Simulation summary

According to DFT (LDA), Sr2CaP4 [Fdd2] has a theoretical bandgap energy of 0.81 eV.